Computed values

- CGeSi (#8): MACE-MPA-0 (machine-learned potential) (remark: doubtful: it relaxed to a cell whose proportions differ from the given one's by over 8%) V/N 14 A^3/atom
- 3C-CGe: PET-OMat-S (machine-learned potential) V/N 12 A^3/atom
- Ag2In2TiZr (#115): HISS V/N 22 A^3/atom
- In2Ga2Te3Se3 (Cm): rVV10 V/N 30 A^3/atom